First-principles data

B-Nb₂O₅, niobium-site calcium | DD-RSH-CAM | classical barrier to nonradiative capture (electron capture at charge -2): 0.05 eV
amorphous indium gallium zinc oxide with an atomic ratio of In:Ga:Zn = 5:1:6, O atom (bonded to 2 In, 1 Ga and 1 Zn; 2.31 Å from the defect) at interstitial H (charge -1; as a hydroxyl; nearest metals Zn at 2.4 Å, Zn at 2.4 Å, In at 2.6 Å, In at 2.7 Å and Ga at 3.1 Å) | HSE06 on r2SCAN geometries (remark: such values missed their lab check; a learned potential made the glass; it may ionize in a larger cell; metals trap two of the electrons, and in HSE06 such forms are almost never as stable as charge +1) | quadrupole coupling C_Q of ¹⁷O: -2.45 MHz
gas-phase ligand exchange Pt(CH3)2(cod) + SiH3N(CH3)2 → Pt(N(CH3)2)(CH3)(cod) + SiH3CH3, cod: 1,5-cyclooctadiene | ωB97X-D3(BJ) | activation entropy at 298 K and 1 bar (from separated reactants, singlet path): -234.4 J/(mol K) | zero-point contribution to the activation enthalpy (from separated reactants, singlet path): 11.5 kJ/mol
amorphous gallium zinc oxide with an atomic Ga:Zn ratio of 1:1, Ga atom (bonded to 4 O; 3.17 Å from the defect) at interstitial H (charge +1; as a hydroxyl; nearest metals Ga at 2.4 Å, Zn at 2.6 Å, Zn at 2.9 Å, Ga at 3.2 Å and Zn at 3.2 Å) | LAK on r2SCAN geometries (remark: such values missed their lab check; a learned potential made the glass; includes a lasting rearrangement of the glass) | quadrupole coupling C_Q of ⁷¹Ga: -14.6 MHz
clean Al(111) single-crystal surface, ordered monolayer of the phosphonic acid C6H6F9O3P (R-PO(OH)2 → RPO3H* + ½ H2, R = 1H,1H,2H,2H-perfluorohexyl), 2.9 molecules per nm², 1 per cell | optB88-vdW on rev-vdW-DF2 geometries (remark: not checked against measurements; a thicker slab binds a little more weakly) | reaction energy per molecule (from the uncoated surface and the gas, negative if favourable): -3.25 eV
zinc-blende SiGe in F-43m, B on Ge's site next to interstitial O, an ordered alloy, charge -1, Cs symmetry, atom: the defect's B, with 1 O and 3 Si as neighbours | r²SCAN | on-site force constant (stiffest axis, with all other atoms held): 26.3 eV/Å² | on-site force constant (middle axis, with all other atoms held): 12.2 eV/Å² | on-site force constant (softest axis, with all other atoms held): 11.8 eV/Å²
amorphous gallium zinc oxide with an atomic Ga:Zn ratio of 2:1, O atom (neighbours Ga at 1.85 Å (which has 5 O), Ga at 1.86 Å (5 O), Zn at 1.87 Å (4 O)), defect-free, quenched sample 2, 1 eV broadening, energy scale calibrated to ZnO's measured peak | r2SCAN with a full core hole (remark: not checked against measurements; a learned potential made the glass) | peak cross-section of the O K-edge absorption (1st of 3 peaks): 1.23 Mb | peak cross-section of the O K-edge absorption (2nd of 3 peaks): 0.66 Mb | peak cross-section of the O K-edge absorption (3rd of 3 peaks): 0.42 Mb
SiH₃I* dissociation into SiH₂I* + H* on ScSi(010) (Sc/Si termination, c < a < b setting) | RPBE//rev-vdW-DF2 (remark: a pose with a barely broken bond is lower; the path may rise further; the barrier may be far too high, as the path may not begin at the reactant's lowest pose; it probably has a faster way to split; only an estimate, as no saddle converged) | activation barrier from the adsorbed reactant: 0.92 eV
rearranged form of hydroxylated tetragonal SrTiO3(001), SrO-ended, with OH that bridge two Sr and lattice OH, after adsorbing 6.6 HCl per nm², removal of one surface atom as SrCl2(g), 1.21 nm² cell | RPBE//r2SCAN+rVV10 (remark: not checked against measurements; a rebuilt layer, which a real surface needn't reach; an upper bound) | removal energy (at the easiest site found, with any ligands taken from the surface): 3.23 eV
wurtzite-type GaN with calcium substituted on 16.7% and zirconium on 16.7% of the cation sites, (0001) film at -2% biaxial strain, one quasi-random Ga32Ca8Zr8N48 cell, single domain | r²SCAN (remark: not checked against measurements) | piezoelectric constant e33: 0.83 C/m² | piezoelectric constant e31: -0.71 C/m² | piezoelectric constant e15: -0.44 C/m² | piezoelectric constant e31,f of a clamped film: -1.08 C/m²
amorphous Ta2O5 with 4.7 OH per nm², C atom (in C2H6AlO; bonded to 2 H, C and Al) of the adsorbed product of the step O-AlEt2* + H2O → O-AlEt(OH)* + C2H6 (earlier: AlEt3 monomer binds at O-H and loses Et as C2H6), coverage 0.79 per nm² | PBEsol ΔSCF on r2SCAN+rVV10 geometries (remark: its lab check passed, but had no case like this; one small patch, and a learned potential made the glass; the surface is metastable, as it has a lower form; the product may have lower forms) | core-level C 1s binding energy (from the vacuum level of the adsorbate-free surface, calibrated to one measured line): 287.77 eV
alpha-cristobalite SiO₂ (101) surface carrying 4.9 × 10¹⁴ single silanols/cm², band of the O-H stretch of hydrogen-bonded OH bonded to In and Si (one mode per cell) at the reacting site after the step In-O-H* + HfCl4 → In-O-HfCl3* + HCl (earlier: InMe3 binds at O-H and loses Me as CH4, then H2O replaces the grafted group's Me with OH, releasing CH4 (twice)), 1.6 nm² cell | rev-vdW-DF2 (remark: such values missed their lab check in r2SCAN+rVV10; the product may have lower forms) | harmonic wavenumber: 3095 cm-1
amorphous-phase As₂Se₃, one triplet O2 molecule, at one cell's bottleneck, centred 1.57 Å from the nearest atom of the undisturbed glass, closest contact O to As 2.91 Å | r2SCAN on r2SCAN+rVV10 geometries (remark: not checked against measurements; a learned potential made the glass; the search can miss sites where the gas takes an electron or reacts; one of the path's saddles is unconfirmed, so the barrier may be too low) | barrier to permeation (highest point of the easiest path through the glass, relative to the free gas): 0.81 eV | barrier to diffusion (highest point of the easiest path through the glass, relative to the lowest site): 0.83 eV
aqueous In(OH)₂(H₂O)-AsH₂ + HBr reaction (In–As cleavage, InAs cluster model), 3 further explicit waters, etchant at 1 mol/L, its parts already together, a path on which the metal first binds the new group | r2SCAN-D4/SMD//B3LYP-D4 (remark: this method missed its lab check; in ωB97M-V/SMD it lies below a neighboring minimum, so is no barrier from that side; includes the metal's uptake of water; the metal may hold too few waters) | Gibbs energy of the third transition state relative to the separated reactants (In-As breaks, 25 °C): -22.2 kJ/mol
hydroxylated monoclinic HfO2(-111), with 2.3 terminal OH and 2.3 bridging OH per nm², band of the bend of OH bonded to two Hf (the 3rd highest in wavenumber of 4 such; one mode per cell) at the reacting site after the step O-H* + SiH3(NSi2H6) → O-SiH3* + disilazane, 1.3 nm² cell | r2SCAN+rVV10 (remark: such values missed their lab check in r2SCAN+rVV10; the product may have lower forms) | harmonic wavenumber: 845 cm-1 | harmonic wavenumber with D in place of H: 613 cm-1
CH₃N(CH)NH₂(a) → CH₃NCH(a) + NH₂(a) on the tungsten (110) surface | r2SCAN+rVV10//rev-vdW-DF2 (remark: not checked against measurements) | reaction energy (each species adsorbed separately): -2.66 eV